DFT results

Calculations on a shorted FeCAP made of (001)-oriented Pca21 Hf₀.₅Zr₀.₅O₂ and W(110) electrodes (8 cation planes thick, ordered alloy, bcc W strained to fit the film, single domain, polarization counted from cubic fluorite, with Ge in place of all the outermost cations at its top interface, polarized toward the top interface) with RPBE on r2SCAN+rVV10 geometries (remark: the same calculation in HSE06 missed its lab check; an interface reacted) yield an n-type SBH (polarization away from the interface) of 1.29 eV, a φBn at the interface where P points from the film into the electrode of 1.22 eV, a hole barrier height for polarization directed away from the interface of 2.85 eV and an EF − EV at the interface that the polarisation points towards of 2.93 eV.